Calculated properties

Formula & Symmetry & Functional & ΔE$_{f}$ [eV atom⁻¹] & observed \\
\hline
Al$_{2}$Te$_{3}$ (aluminium telluride) & C2/m, No. 12 & r2SCAN+rVV10 & -0.50 & Al2Te3 (phase not stated): formation enthalpy -318.8 kJ/mol (298 K) \\
CoSn$_{3}$Sb$_{3}$ & P1, No. 1 & r2SCAN+rVV10 & 0.09 & - \\
Sn$_{2}$MoO$_{7}$ & P$\bar{1}$, No. 2 & r2SCAN+rVV10 & -1.97 & - \\
BaMgSbBr & P4/nmm, No. 129 & r2SCAN & -1.49 & - \\
Cr$_{2}$Ga$_{3}$Si & Aem2, No. 39 & r2SCAN & -0.07 & - \\
LaFeSnO5 & Pc & r2SCAN+U+rVV10 & -2.50 & - \\
SrNbN$_{2}$ & Pmmn, No. 59 & r2SCAN & -1.21 & - \\
Al$_{6}$TeO$_{12}$ & R$\bar{3}$, No. 148 & HSE06 & -2.66 & - \\